Calculated properties

LAK on r²SCAN geometries predicts that an H on metal at interstitial H (charge -1) in amorphous In-Ga-Zn oxide (In:Ga:Zn = 2:3:1) (remark: such values missed their lab check, which had only other elements; a learned potential made the glass; some sites aren't minima in HSE06; some sites include a lasting rearrangement of the glass; most sites probably have a lower form) has a size of the quadrupole coupling C_Q of ²H (mean over the 6 sites where it's bonded to 2 In) of 0.058 MHz and a size of the quadrupole coupling C_Q of ²H (mean over the 9 sites where it's bonded to 1 In and 1 Ga) of 0.064 MHz.
r²SCAN predicts that an H on metal at an O vacancy holding two H (charge 0) in amorphous In-Ga-Zn oxide (In:Ga:Zn = 1:4:1) (remark: such values missed their lab check, which had only other elements; a learned potential made the glass; some sites include a lasting rearrangement of the glass) has a size of the quadrupole coupling C_Q of ²H (mean over 16 sites) of 0.070 MHz, a size of the quadrupole coupling C_Q of ²H (lowest of 16 sites) of 0.040 MHz, a size of the quadrupole coupling C_Q of ²H (highest of 16 sites) of 0.097 MHz, a scatter (1σ) of the size of the quadrupole coupling C_Q of ²H (over 16 sites) of 0.016 MHz, a size of the quadrupole coupling C_Q of ²H (mean over the 6 sites where it's bonded to 1 Ga) of 0.075 MHz and a size of the quadrupole coupling C_Q of ²H (mean over the 3 sites where it's bonded to 1 Ga and 1 Zn) of 0.070 MHz.
r²SCAN predicts that a hydroxyl's H at interstitial H (charge -1; with two electrons trapped on metals) in a-InGaZnO (In:Ga:Zn = 5:1:6) (remark: such values missed their lab check, which had only other elements; a learned potential made the glass; most sites may ionize in a larger cell; some sites aren't minima in HSE06; most sites include a lasting rearrangement of the glass; most sites are probably less stable than at charge +1) has a size of the quadrupole coupling C_Q of ²H (mean over the 8 sites where its O is bonded to 1 In and 1 Zn) of 0.247 MHz and a size of the quadrupole coupling C_Q of ²H (mean over the 7 sites where its O is bonded to 1 In and 2 Zn) of 0.249 MHz.
HSE06 on r²SCAN geometries gives a hydroxyl's H at interstitial H (charge +1) in amorphous InGaZnO4 (cooled at 3 K/ps) (remark: such values missed their lab check, which had only other elements; a learned potential made the glass; some sites include a lasting rearrangement of the glass) a size of the quadrupole coupling C_Q of ²H (mean over 33 sites) of 0.233 MHz, a size of the quadrupole coupling C_Q of ²H (lowest of 33 sites) of 0.127 MHz, a size of the quadrupole coupling C_Q of ²H (highest of 33 sites) of 0.301 MHz, a scatter (1σ) of the size of the quadrupole coupling C_Q of ²H (over 33 sites) of 0.044 MHz, a size of the quadrupole coupling C_Q of ²H (mean over the 3 sites where its O is bonded to 2 In) of 0.248 MHz and a size of the quadrupole coupling C_Q of ²H (mean over the 5 sites where its O is bonded to 2 In and 1 Zn) of 0.272 MHz.
LAK on r²SCAN geometries gives a hydroxyl's H at interstitial H (charge -1; with two electrons trapped on metals) in a-InGaZnO (In:Ga:Zn = 10:1:1) (remark: such values missed their lab check, which had only other elements; a learned potential made the glass; most sites may ionize in a larger cell; some sites aren't minima in HSE06; most sites include a lasting rearrangement of the glass; most sites are probably less stable than at charge +1) a size of the quadrupole coupling C_Q of ²H (mean over the 8 sites where its O is bonded to 2 In and 1 Zn) of 0.247 MHz and a size of the quadrupole coupling C_Q of ²H (mean over the 10 sites where its O is bonded to 3 In) of 0.250 MHz.
r²SCAN predicts that an H on metal at interstitial H (charge -1) in a-InGaZnO (In:Ga:Zn = 1:2:1) (remark: such values missed their lab check, which had only other elements; a learned potential made the glass; most sites include a lasting rearrangement of the glass; most sites probably have a lower form) has a size of the quadrupole coupling C_Q of ²H (mean over the 3 sites where it's bonded to 1 In) of 0.058 MHz and a size of the quadrupole coupling C_Q of ²H (mean over the 3 sites where it's bonded to 1 In and 1 Ga) of 0.078 MHz.
LAK on r²SCAN geometries gives an H on metal at an O vacancy holding one H (charge -1; with two electrons trapped on metals) in amorphous oxide of In and Zn in the atomic ratio 1:3 (remark: such values missed their lab check, which had only other elements; a learned potential made the glass; most sites may ionize in a larger cell; some sites aren't minima in HSE06; some sites include a lasting rearrangement of the glass; most sites are probably less stable than at charge +1) a size of the quadrupole coupling C_Q of ²H (mean over 27 sites) of 0.065 MHz, a size of the quadrupole coupling C_Q of ²H (lowest of 27 sites) of 0.032 MHz, a size of the quadrupole coupling C_Q of ²H (highest of 27 sites) of 0.095 MHz, a scatter (1σ) of the size of the quadrupole coupling C_Q of ²H (over 27 sites) of 0.014 MHz, a size of the quadrupole coupling C_Q of ²H (mean over the 7 sites where it's bonded to 1 In and 1 Zn) of 0.067 MHz and a size of the quadrupole coupling C_Q of ²H (mean over the 15 sites where it's bonded to 2 Zn) of 0.062 MHz.
r²SCAN gives a hydroxyl's H at interstitial H (charge -1; with two electrons trapped on metals) in a-InGaZnO (In:Ga:Zn = 1:1:2) (remark: such values missed their lab check, which had only other elements; a learned potential made the glass; most sites may ionize in a larger cell; some sites aren't minima in HSE06; most sites include a lasting rearrangement of the glass; most sites are probably less stable than at charge +1) a size of the quadrupole coupling C_Q of ²H (mean over the 12 sites where its O is bonded to 1 In and 2 Zn) of 0.239 MHz and a size of the quadrupole coupling C_Q of ²H (mean over the 4 sites where its O is bonded to 3 Zn) of 0.223 MHz.